DFT results

Crystal, Symmetry, Case, Functional, Result
WTiTe8, P422, -, MACE-MPA-0 (machine-learned potential), K_0 37 GPa
PdNi6Cu2Sn3, P-3m1, -, PET-OMat-S (machine-learned potential), average volume per atom 14 A^3/atom
InAlO3, R-3c, on the lattice of YAlO3, PBEsol, "lowest zone-center optical phonon frequency (negative if imaginary) -126.5 cm^-1; orientationally averaged electronic relative permittivity ε_r,∞ 4.619; isotropically averaged refractive index n(λ → ∞) 2.149"
Sn, P6_3/mmc, "(11-20) biaxial strain, ε = -0.8%", PBEsol, density of electronic states g(E) within roughly 0.2 eV on either side of the Fermi level 0.044 states/eV per atom; energy relative to the unstrained structure 1.169 meV atom⁻¹; average in-plane stress (tensile positive) -0.668 GPa
Al2GaP2As, Imm2, -, PBEsol, theoretical direct band gap 1.455 eV
SnSe2, -, nanosheet, HSEsol, theoretical E_gap 0.5 eV
ordered In0.5Ga1.5NAs, Pm, -, WC, average volume per atom 18 A^3/atom
ordered W0.5Mo0.5S1.5Se0.5, -, nanosheet, PW91, theoretical E_gap 1.6 eV